Computed values

DFT (r2SCAN) predicts that the Ta_Cu-O_i pair in Cu (Fm-3m) (cell with 108 lattice sites, defect–defect distance 4.13 Å, 1 bridging host atom, O 6-fold coordinated to Cu) has a change in total relaxation volume on association of the two defects of 0.1 Å³, a maximum host-atom displacement of 0.23 angstrom, a Ta Bader charge of 1.17 e, a minimum Ta-Cu distance of 2.53 angstrom, an off-center displacement of Ta of 0.05 angstrom and an O Bader charge of -1.15 e.